{"compound": "tin at the Σ9 (114)[11̄0] symmetric tilt grain boundary in fcc iridium", "system": "lowest-energy site, one solute atom per 1.25 nm²", "method": "r2SCAN meta-GGA", "r_min(Sn–Ir) measured from the solute [Å]": 2.73, "net atomic charge of the Sn solute (Bader) [e]": 1.09, "V_Vor(Sn solute) [Å^3]": 17.1}